With r2SCAN, we obtain for a neutral vacancy on the Ba sublattice in Ba-Hg compound BaHg2 (space group #74) (24-atom cell, Ba-rich) a formation energy of 2.4 eV.

Calculations on a neutral C vacancy (site 3 of 5) in NbWSi3C5 (space group P3m1) (40-atom cell, from the pure elements) with BEEF-vdW (remark: doubtful: it includes the strain energy of another functional's geometry) yield a formation energy of 3.2 eV.